First-principles data

At the PBEsol level, a (100) slab of Pd₂CuIn in I4/mmm (4.1 Å film) (remark: doubtful) shows a work function of 4.71 eV.

At the PBEsol level, a (101̄0) slab of FeCo₃ in P3̄m1 (4.2 Å film) shows a net moment of 1.95 μB/atom.

At the HSEsol level, a (101̄0) slab of ScOsGe in P6̄2m (6.0 Å film) shows a density of states within about 0.2 eV of the Fermi level of 0.573 states/eV per atom.

At the GAM level, the Se_{S} defect in a sheet of NbS₂ (1 in 24) (remark: doubtful: it includes the strain energy of another functional's geometry) shows a substitution energy of -0.95 eV.